Compound & Space group & Case & Method & Remark & Result \\
\hline
titanium carbide (TiC) & Fm$\bar{3}$m & $\mathrm{Ge_{C}}$ center & RPBE on r2SCAN geometries & not checked against measurements & solution energy of Ge relative to bulk Ge and diamond 3.52 eV \\
TaN & P-62m & Mg on Ta's site, the lowest of the inequivalent sites, rich limits set by the pure elements or spontaneous vacancies, ignoring other compounds & RPBE on r2SCAN geometries & not checked against measurements; may not be converged with the cell's size & solution energy of Mg under Ta-rich conditions, relative to bulk Mg 0.41 eV; solution energy of Mg under N-rich conditions, relative to bulk Mg -1.56 eV \\
Ti2N & P42/mnm & He trapped at a vacancy of N, He next to 4 Ti, including the vacancy's formation, He taken from He gas, removed N referred to the pure element & PBEsol on rescaled r2SCAN geometries & not checked against measurements & E$_{sol}$ (no ZPE) 7.22 eV; dissolution energy with r2SCAN zero-point correction 7.30 eV \\
trimolybdenum silicide (Mo$_{3}$Si) & Pm$\bar{3}$n & He at a vacancy trap on the Si sublattice, He surrounded by 2 Mo and 4 Si, a single Mo shifted onto the Si sublattice, vacancy creation included, He supplied as gas, removed Si to pure Si & PBEsol on rescaled r2SCAN geometries & not checked against measurements & E$_{sol}$ (no ZPE) 6.20 eV; dissolution energy with r2SCAN zero-point correction 6.29 eV \\